At the HSE06 level, the P-vacancy pair (P_Si–V_C) in 3C-SiC (space group F-43m) (3C polytype, charge 0, spin 1/2, about Cs symmetry, nucleus: Si with 4 C at 1.87 to 1.89 Å, 3.03 Å from the atom with the most spin) (remark: the isotropic part lacks core polarization) shows a weakest principal silicon-29 hyperfine coupling of -18.9 MHz, a median-magnitude eigenvalue of A(²⁹Si) of -19.7 MHz and a largest-magnitude principal value of the ²⁹Si hyperfine tensor of -27.8 MHz.
According to HSE06, N on O's site with added H near the interface of amorphous HfO2 on amorphous In2O3 (2.3 Å into the amorphous In2O3 from interface 1) (remark: one site in one model; includes a wider rearrangement of the stack; the passivant doesn't stay bonded at the defect; its depth differs with its charge; not checked against measurements) has a H binding energy relative to interstitial H 4.9 Å into a-In2O3, positive if bound, EF at the VBM of a-In2O3 of -0.12 eV, a binding energy (positive if bound) relative to interstitial H 4.9 Å into the amorphous In2O3, Fermi level at mid-gap of amorphous In2O3 of -0.12 eV and a binding energy versus interstitial H 4.9 Å into amorphous In2O3, positive if bound, n-type limit with EF at the a-In2O3 CBM of 0.46 eV.
At the HSE06 on r2SCAN geometries level, an O atom (bonded to 3 In and 1 Ga at 1.95 to 2.22 Å) in amorphous indium-gallium oxide (2:1 In:Ga) (pristine, quenched model 7) (remark: such values missed their lab check; a learned potential made the glass) shows a ¹⁷O NMR quadrupolar coupling parameter C_Q of -1.97 MHz.
According to r2SCAN, w-ZnO:Ca with Ca at 25% of cation sites ((0001) film, εxx = εyy = +3%, single SQS cell (Zn36Ca12O48), single ferroelectric domain) (remark: not checked against measurements) has an e33 of 2.00 C/m², an e31 of -0.39 C/m², an e15 of -0.29 C/m² and an e31,f of -1.93 C/m².
At the rev-vdW-DF2 level, the reaction Ir(EtCp)(cod)* → Ir(cod)* + (EtCp)* on Ir(211) precovered with 7.7 CO per nm² (1.82 nm² cell, cod: 1,5-cyclooctadiene) (remark: DFT didn't follow the whole path) shows a transition-state Ir–C bond length for the bond being broken of 2.30 Å, an absolute value of the transition-state imaginary frequency, frozen slab of 47 cm⁻¹, a net atomic Bader charges summed over the adsorbate in the transition state of 0.68 e and a ΔE_ZPE‡ for the forward reaction of -0.05 eV.
According to r2SCAN, an O atom (neighbours Zn at 1.97 Å (which has 4 O), In at 2.22 Å (4 O), In at 2.26 Å (5 O), In at 2.30 Å (5 O); 4.16 Å from the defect) at an O vacancy holding one H (charge 0; as H on metal; the missing O was bonded to 3 In; nearest metals In at 2.0 Å, In at 2.3 Å, Zn at 2.8 Å, In at 2.8 Å and Zn at 3.2 Å) in amorphous In-Zn oxide (In:Zn = 1:1) (remark: a learned potential made the glass; it may ionize in a larger cell; this form is never the stable one in HSE06) has a l = 0 component of the spin population in the atom's PAW augmentation sphere of 0.011 electrons and an α minus β p-electron population in the atom's PAW sphere of 0.063 electrons.
At the r2SCAN+rVV10 level, a gain peak (mostly the C-H stretch of CH bonded to two C and Ru; the higher in wavenumber of 2 such) in the infrared difference spectrum (after less before, reacting groups only, field normal to the surface, 20 cm-1 line width) of the step O-H* + Ru(EtCp)(dmpd) → O-Ru(EtCp)* + Hdmpd (dmpd = 2,4-dimethylpentadienyl) on (-111) facet of monoclinic HfO2 hydroxylated to 2.3 terminal and 2.3 bridging OH sites per nm² (lateral cell size 1.3 nm²) (remark: not checked against measurements; the product may have lower forms) shows an IR band strength gained per cell, quoted for a single line with the same peak height of 1.3 km/mol.
At the PBEsol on HSE06 geometries level, the Ca-Sn pair (Ca_Ga–Sn_Ga) in alpha-GaN (charge +1, spin 1/2, about C1 symmetry, nucleus: Ga with 4 N at 1.92 to 1.96 Å, 1.96 Å from the atom with the most spin) shows a nuclear quadrupole coupling constant (NQCC) of gallium-69 of 14.3 MHz and a N↑ − N↓ in the atom's Voronoi cell of -0.002 electrons.